DFT results

## NiMn3Lu2Ge4 (No. 21)
DFT (LDA) results
net magnetic moment μ: 0.5 Bohr magnetons per atom

## dicobalt boride (No. 140), at p = 8 GPa
DFT (LDA) results
net magnetic moment μ: 0.4 Bohr magnetons per atom
observed: Co2B (Al2Cu type, I4/mcm) at ambient pressure: saturation moment per atom 0.507 μB (bulk magnetic measurements)

## SnZnMn (No. 129)
HISS results
remark: not the ground state
net magnetic moment μ: 1.3 Bohr magnetons per atom

## MnPbO3 (R-3)
vdW-DF-cx results
net magnetic moment μ: 0.0 Bohr magnetons per atom

## FeCo2MnN (No. 123)
r2SCAN+rVV10 results
net magnetic moment μ: 1.9 Bohr magnetons per atom

## Cu4MnMgSi2S8 (No. 6)
AM05+U+SOC results
net magnetic moment μ: 0.3 Bohr magnetons per atom

## PtNO2F6 (No. 65), at p = 1 GPa
HSE06+D3(BJ) results
net magnetic moment μ: 0.1 Bohr magnetons per atom

## Mn3Cd2SSe4 (No. 160), fixed Cd2Zn3SSe4 cell
DFT-HSE06 results
net magnetic moment μ: 1.5 Bohr magnetons per atom